First-principles data

r²SCAN+D3(BJ) gives a 2D sheet of TaHfSe₂Te₂ (space group P2/m) (N = 3 layers) a workfunction of 4.7 eV.

r²SCAN gives the (100) face of CdBa₂P₂ (space group Cmc2₁) (8.9 Å thick film) an E_vac − E_CBM of 2.3 eV.

LDA predicts that Sn₄Se₃STe₄ (space group Cm) (remark: doubtful: it includes the strain energy of another functional's geometry) has a ΔE_mix vs. P21/m SnSTe and P21/m SnSeTe of 0.972 meV atom⁻¹.

HSE06 gives FeNaCs₂Br₆ (space group I4/mmm) (remark: not the ground state) a computed widest band gap in the vicinity of the Fermi level of 2.176 eV, a computed occupied-unoccupied gap of 2.176 eV and a max. atomic spin moment ms of 4.036 μ_B.

LDA predicts that a neutral vanadium-on-titanium antisite in V₅TiSb₂ (space group P-4m2) (vs. pure elements, 32 atoms/cell) (remark: doubtful: it includes the strain energy of another functional's geometry) has a ΔEf of 0.3 eV.

rVV10 predicts that boron incorporated on the nitrogen sublattice (B_N) (next to 6 V) in VNbN₂ (space group P-6m2) (site fraction 1/24) has a density of states N(E) averaged over approximately EF ± 0.4 eV of 0.395 states/eV per atom.

r²SCAN+rVV10 gives palladium incorporated on the nickel sublattice (Pd_Ni) (next to 2 Au and 10 Ni) in AuNi₈ (space group I4/mmm) (doped with 12.5% palladium) a density of states N(E) averaged over approximately EF ± 0.4 eV of 1.096 states/eV per atom, a spin polarization around the Fermi energy of -73.56 %, a total spin magnetic moment of the cell of 5.711 μ_B and a max. atomic spin moment ms of 0.858 μ_B.

HSE06 predicts that lead incorporated on the arsenic sublattice (Pb_As) in luzonite Cu₃AsS₄ (site fraction 1/4) has a density of states N(E) averaged over approximately EF ± 0.4 eV of 0.247 states/eV per atom.

HSE06 gives molybdenum incorporated on the aluminum sublattice (Mo_Al) in rock-salt aluminum nitride (site fraction 1/27) a computed widest band gap in the vicinity of the Fermi level of 2.639 eV, a computed occupied-unoccupied gap of 2.639 eV, a total spin magnetic moment of the cell of 3 μ_B and a max. atomic spin moment ms of 1.769 μ_B. When undoped AlN (wurtzite, P63mc) is measured, the band gap is 6.2 eV (300 K, direct).

HSE06 gives the (001) surface of Zn2WO4 (space group C2/c) (10.8 Å film) (remark: doubtful: this method may have relaxed the cell to another structure than the given one) an E_vac − E_CBM of 2.5 eV.

PBEsol gives the (100) face of MoTaHf₂Si₂ (space group Pmn2₁) (7.0 Å thick film) a density of states N(E) averaged over approximately EF ± 0.2 eV of 0.708 states/eV per atom.

PBEsol predicts that a neutral aluminum-site vacancy (V_Al) (next to 12 Al, 1 Fe and 1 La) in Al₁₁FeLa (space group P-1) (26 atoms/cell) has a density of states N(E) averaged over approximately EF ± 0.4 eV of 0.470 states/eV per atom.